Crystal & Symmetry & Functional & Result \\
\hline
tetragonal CaAgGa₃ & I4̄m2 & PET-OMat-S (machine-learned potential) & Hill shear modulus 25.05 GPa; polycrystalline Young's modulus (Hill) 65.07 GPa; stiffness matrix element C11 81.75 GPa; stiffness matrix element C12 29.84 GPa; stiffness matrix element C13 41.94 GPa; stiffness matrix element C33 100.8 GPa \\
BaAg2 & P6/mmm & MACE-MPA-0 (machine-learned potential) & Hill shear modulus 14.89 GPa; polycrystalline Young's modulus (Hill) 38.22 GPa; stiffness matrix element C11 56.72 GPa; stiffness matrix element C12 29.12 GPa; stiffness matrix element C13 18.01 GPa; stiffness matrix element C33 34.22 GPa \\
chalcopyrite CuBSe2 & I-42d & PET-OMAD-S (machine-learned potential) & Hill shear modulus 49.50 GPa; polycrystalline Young's modulus (Hill) 126.7 GPa; stiffness matrix element C11 146.3 GPa; stiffness matrix element C12 74.32 GPa; stiffness matrix element C13 73.27 GPa; stiffness matrix element C33 130.8 GPa \\
monoclinic AgIn₂S₃I & Cm & DFT (PBEsol) & Hill shear modulus 13.16 GPa; polycrystalline Young's modulus (Hill) 34.52 GPa; ν (Hill average) 0.312; polycrystalline longitudinal sound velocity 3.137 km s⁻¹; transverse acoustic velocity vT in polycrystalline form 1.641 km s⁻¹ \\
Rb2CaThO4 & P2/m & MACE-MPA-0 (machine-learned potential) & Hill shear modulus 37.70 GPa; polycrystalline Young's modulus (Hill) 94.96 GPa; ν (Hill average) 0.259; polycrystalline longitudinal sound velocity 4.578 km s⁻¹; transverse acoustic velocity vT in polycrystalline form 2.610 km s⁻¹; Debye temperature derived from elastic moduli 323.5 K \\
tetragonal indium orthoarsenate & I4₁/a & DFT (LDA) & Hill shear modulus 57.43 GPa; polycrystalline Young's modulus (Hill) 155.5 GPa; stiffness matrix element C11 325.2 GPa; stiffness matrix element C12 155.6 GPa; stiffness matrix element C13 125.9 GPa \\
In3Ga2N5 & I-4m2 & GFN1-xTB (tight binding) & Hill shear modulus 37.04 GPa; polycrystalline Young's modulus (Hill) 97.09 GPa; stiffness matrix element C11 142.2 GPa; stiffness matrix element C12 46.77 GPa; stiffness matrix element C13 68.41 GPa; stiffness matrix element C33 117.4 GPa \\
rhombohedral SnGeSb₂S₅ & R3m & rVV10 & Hill shear modulus 15.03 GPa; polycrystalline Young's modulus (Hill) 39.73 GPa; stiffness matrix element C11 72.71 GPa; stiffness matrix element C12 35.63 GPa; stiffness matrix element C13 25.05 GPa; stiffness matrix element C33 39.64 GPa \\
cubic MgLaYAl & F4̄3m & MACE-MPA-0 (machine-learned potential) & Hill shear modulus 30.44 GPa; polycrystalline Young's modulus (Hill) 75.80 GPa; stiffness matrix element C11 71.36 GPa; stiffness matrix element C12 38.64 GPa; stiffness matrix element C44 46.08 GPa; ν (Hill average) 0.245 \\
Hf3Ru2Pd & P4/mmm & SevenNet-l3i5 (machine-learned potential) & Hill shear modulus 24.09 GPa; polycrystalline Young's modulus (Hill) 69.06 GPa; stiffness matrix element C11 196.7 GPa; stiffness matrix element C12 161.9 GPa; stiffness matrix element C13 159.0 GPa; stiffness matrix element C33 195.4 GPa \\
orthorhombic Ta₄MoW & Cmmm & PET-OMat-S (machine-learned potential) & Hill shear modulus 52.45 GPa; polycrystalline Young's modulus (Hill) 145.2 GPa; highest Gamma-point phonon wavenumber of the calculated cell 209.6 cm^-1; ΔH_mix relative to Ta₅W (Cmmm) and Mo₅W (Cmmm) -29.84 meV atom⁻¹; ν (Hill average) 0.384; polycrystalline longitudinal sound velocity 4.184 km s⁻¹ \\
monoclinic Be₂CdSe₃ & Cc & MACE-MPA-0 (machine-learned potential) & Hill shear modulus 30.41 GPa; polycrystalline Young's modulus (Hill) 78.56 GPa; highest Gamma-point phonon wavenumber of the calculated cell 490.1 cm^-1; ν (Hill average) 0.292; polycrystalline longitudinal sound velocity 4.625 km s⁻¹; transverse acoustic velocity vT in polycrystalline form 2.507 km s⁻¹ \\
Cd4Br5Cl3 & Pm & PET-OMAD-S+D3(BJ) (machine-learned potential) & Hill shear modulus 11.41 GPa; polycrystalline Young's modulus (Hill) 29.65 GPa; highest Gamma-point phonon wavenumber of the calculated cell 219.1 cm^-1; ΔH_mix relative to CdBr₂ (R3̄m) and CdCl₂ (R3̄m) 2.893 meV atom⁻¹; ν (Hill average) 0.299 \\
trigonal In₆NP₄As & P3m1 & PET-OMat-S (machine-learned potential) & Hill shear modulus 29.13 GPa; polycrystalline Young's modulus (Hill) 75.18 GPa; stiffness matrix element C11 101.5 GPa; stiffness matrix element C12 40.74 GPa; stiffness matrix element C13 32.70 GPa; stiffness matrix element C33 123.9 GPa \\
monoclinic La₃Y₂LuSe₃S₃ & Cm & PET-MAD-S 1.6 (machine-learned potential) & Hill shear modulus 36.92 GPa; polycrystalline Young's modulus (Hill) 96.13 GPa; highest Gamma-point phonon wavenumber of the calculated cell 268.1 cm^-1; ΔH_mix relative to LaYSeS (R3m) and LaLuSeS (R3m) 0.582 meV atom⁻¹; ν (Hill average) 0.302; polycrystalline longitudinal sound velocity 4.573 km s⁻¹ \\
hexagonal Cd₆SeS₅ & P6̄2m & DFT (LDA) & Hill shear modulus 19.04 GPa; polycrystalline Young's modulus (Hill) 53.54 GPa; stiffness matrix element C11 120.8 GPa; stiffness matrix element C12 79.06 GPa; stiffness matrix element C13 72.90 GPa \\
rhombohedral SrAlInSnO₆ & R3 & DFT (PBEsol) & Hill shear modulus 67.02 GPa; polycrystalline Young's modulus (Hill) 174.9 GPa; stiffness matrix element C11 278.3 GPa; stiffness matrix element C12 126.1 GPa; stiffness matrix element C13 81.74 GPa; stiffness matrix element C33 225.8 GPa \\
Hf6Mn3Ni2Ir & Immm & MACE-MPA-0 (machine-learned potential) & Hill shear modulus 61.48 GPa; polycrystalline Young's modulus (Hill) 162.2 GPa; highest Gamma-point phonon wavenumber of the calculated cell 184.6 cm^-1; ΔH_mix relative to Hf₂MnIr (Fm3̄m) and Hf₂MnNi (Fm3̄m) 7.325 meV atom⁻¹; ν (Hill average) 0.319; polycrystalline longitudinal sound velocity 4.185 km s⁻¹ \\
trigonal In₇Pb₂ & P3̄1m & PET-OMAD-S (machine-learned potential) & Hill shear modulus 6.00 GPa; polycrystalline Young's modulus (Hill) 17.19 GPa; stiffness matrix element C11 56.90 GPa; stiffness matrix element C12 37.06 GPa; stiffness matrix element C13 32.26 GPa; stiffness matrix element C33 60.36 GPa \\
monoclinic Ru₁₀SiGe & C2/m & PET-OMat-S (machine-learned potential) & Hill shear modulus 88.27 GPa; polycrystalline Young's modulus (Hill) 237.2 GPa; highest Gamma-point phonon wavenumber of the calculated cell 245.0 cm^-1; ν (Hill average) 0.344; polycrystalline longitudinal sound velocity 5.780 km s⁻¹; transverse acoustic velocity vT in polycrystalline form 2.822 km s⁻¹ \\
orthorhombic Ag₂GeS₂Se & Cmc2₁ & DFT (PBEsol) & Hill shear modulus 15.98 GPa; polycrystalline Young's modulus (Hill) 44.10 GPa; ν (Hill average) 0.380; polycrystalline longitudinal sound velocity 3.965 km s⁻¹; transverse acoustic velocity vT in polycrystalline form 1.744 km s⁻¹; Debye temperature derived from elastic moduli 206.9 K \\
tetragonal Al₅P₂As₃ & I4̄m2 & PET-OMAD-S (machine-learned potential) & Hill shear modulus 38.37 GPa; polycrystalline Young's modulus (Hill) 98.05 GPa; stiffness matrix element C11 132.4 GPa; stiffness matrix element C12 31.93 GPa; stiffness matrix element C13 56.35 GPa; stiffness matrix element C33 106.9 GPa \\
trigonal Co₅IrNi₃ & P31m & PET-OMat-S (machine-learned potential) & Hill shear modulus 98.77 GPa; polycrystalline Young's modulus (Hill) 246.2 GPa; highest Gamma-point phonon wavenumber of the calculated cell 265.2 cm^-1; ΔH_mix relative to Ir₂Ni (P3̄m1) and Co₂Ni (P3̄m1) 9.227 meV atom⁻¹; ν (Hill average) 0.246; polycrystalline longitudinal sound velocity 5.208 km s⁻¹ \\
tetragonal K₂MgCdP₂ & P4̄m2 & DFT (PBEsol) & Hill shear modulus 21.00 GPa; polycrystalline Young's modulus (Hill) 51.91 GPa; stiffness matrix element C11 78.31 GPa; stiffness matrix element C12 10.72 GPa; stiffness matrix element C13 18.39 GPa \\